First-principles data

Formula & Space group & Theory & Effective density of states in the valence band at 300 K [per cm³] & Energy separation to the next valence band of the same spin [eV] & Separation of the valence-band edges of the two spin channels [eV] \\
\hline
Co$_{2}$OF$_{3}$ & C2/m & r2SCAN+U & 4.6e+20 & 0.06 & 0.28 \\
Rb$_{2}$CrF$_{6}$ & Fm$\bar{3}$m & r2SCAN+U & 2.5e+21 & 0.00 & 1.60 \\
CaMn$_{2}$HfO$_{6}$ & R3 & r2SCAN+U & 7.4e+19 & 0.27 & 1.87 \\
Na2SrCoV2O8 & P21/c & r2SCAN+U & 7.4e+20 & 0.00 & 0.17 \\
Rb$_{4}$CeU$_{3}$Te$_{8}$ & R$\bar{3}$m & r2SCAN+rVV10 & 2.2e+19 & 0.11 & 1.59 \\
KMn(PO4)2 & P-1 & r2SCAN+U & 3.5e+20 & 0.08 & 0.33 \\
CoCr$_{3}$P$_{6}$Te$_{2}$O$_{24}$ & P1 & r2SCAN+U & 7.9e+20 & 0.01 & 0.35 \\
URb₂Cl₅F & No. 8 & r2SCAN+U & 6.2e+20 & 0.08 & 1.79 \\
LiCo$_{2}$TeO$_{6}$ & P1 & r2SCAN+U & 4.5e+20 & 0.02 & 0.09 \\
NiIrF6 & P-31c & r2SCAN+U & 7.6e+20 & 0.00 & 0.15 \\
SrRhTeO$_{6}$ & P$\bar{3}$1c & r2SCAN & 1.5e+20 & 0.00 & 0.23 \\
FeScIrO$_{6}$ & P$\bar{3}$1c & r2SCAN+U & 3.1e+20 & 0.00 & 0.59 \\